Calculated properties

## Σ83 (119)[1-10] symmetric tilt grain boundary in rock-salt ZrN
DFT (r2SCAN) results
remark: not checked against measurements
work of separation W_sep to relaxed, clean crystal surfaces: 1.48 J/m²
W_sep (perfect crystal, cleaved on the boundary planes): 3.65 J/m²